Task: estimate the ωB97M-V/SMD//B3LYP-D4 result for the second intermediate in the aqueous cleavage of the Si-O bond of SiF3-OSi(OH)3 (a cluster model of SiO2) by water (1 further explicit water, in pure water, associative path; at this point: adduct).
Answer: Si-O Wiberg bond order (bond to the leaving group) 0.66, intrinsic atomic orbital charge on the central Si 2.02 e and intrinsic atomic orbital charge on the leaving O -1.03 e

Task: estimate the LAK on r²SCAN geometries result for AlAs (space group F-43m) doped with 6.8×10²⁰ cm⁻³ Si occupying 3.12% of the Al sublattice (regularly spaced neutral dopants, constrained to the pristine r2SCAN cell, no SO coupling) (remark: not checked against measurements).
Answer: band velocity relative to the undoped band's (corrected for the array's band folding, at the Fermi surface) 0.89, spectral weight kept by the unfolded band (at the Fermi surface) 82 %, share of the band on Si (at the Fermi surface) 11 % and share of the band on the replaced atom before doping (at the Fermi surface) 1.9 %

Task: estimate the harmonic transition-state theory on rev-vdW-DF2 result for the reaction CH3CH2OH* → CH3CHOH* + H* on Ru(0001) precovered with 5.9 Cl per nm² (1.02 nm² cell) (remark: this method missed its lab check on clean surfaces' barriers).
Answer: log10 of the forward rate constant in s⁻¹ (200 °C) 3.7, log10 of the forward rate constant in s⁻¹ (300 °C) 5.1, log10 of the forward rate constant in s⁻¹ (400 °C) 6.1 and log10 of the backward rate constant in s⁻¹ (300 °C, per site at unit coverages) 8.0

Q: What does r2SCAN meta-GGA give for rutile GeO2 (P42/mnm) with Zr on 2.08% of the Ge sites (7.5×10²⁰ cm⁻³) (periodic array of neutral dopants, at the undoped r2SCAN lattice, no spin-orbit coupling) (remark: not checked against measurements)?
A: The mean energy of the lowest Zr d level in the conduction band (above the valence band edge) is 4.33 eV, the bottom of the lowest Zr d level in the conduction band (above the valence band edge) is 4.24 eV, the top of the lowest Zr d level in the conduction band (above the valence band edge) is 4.37 eV, the filling of the lowest Zr d level in the conduction band is 0.0 % and the share on Zr of the lowest Zr d level in the conduction band is 63 %.

Q: What does PBEsol ΔSCF on r²SCAN+rVV10 geometries give for a Si atom (in C3H10NSi; bonded to N and 3 C) of the adsorbed product of the step SiMe3(NHSiMe3) → SiMe3* + NHSiMe3* on clean TiN(100) surface (coverage 0.86 × 10¹⁴ cm⁻²) (remark: not checked against measurements; the program warned about the relaxation's electronic state; the product may have lower forms; the hole is probably overscreened in this small cell)?
A: The core-level Si 2p3/2 binding-energy shift (relative to Si bonded to N and 3 C in gaseous SiMe3(NHSiMe3), after adding the adsorbate-free surface's work function) is -1.83 eV.

Q: What does r2SCAN meta-GGA give for an O atom (bonded to 2 In and 2 Zn; 2.98 Å from the defect) at interstitial H (charge -1; as H on metal; nearest metals Zn at 1.7 Å, Zn at 1.7 Å, Zn at 2.5 Å, Zn at 2.7 Å and In at 3.0 Å) in amorphous indium gallium zinc oxide with an atomic ratio of In:Ga:Zn = 2:1:3 (remark: such values missed their lab check; a learned potential made the glass; usually not the lowest form at this charge; includes a lasting rearrangement of the glass)?
A: The quadrupole coupling C_Q of ¹⁷O is 2.40 MHz and the field-gradient asymmetry η is 0.41.

Q: What does optB86b-vdW on r²SCAN geometries give for Sn on Hf's site in HfB2 (space group P6/mmm) (remark: not checked against measurements; may not be converged with the cell's size)?
A: The solution energy (against bulk Sn and bulk Hf) is 7.06 eV.

Task: estimate the r²SCAN+rVV10//rev-vdW-DF2 result for bond scission in CH3OH* to give CH3* and OH* on Mo(110) with a pre-existing CO adlayer of density 12.5 nm⁻² (surface cell area 1.12 nm²) (remark: not checked against measurements).
Answer: reaction energy (each species adsorbed separately) -1.13 eV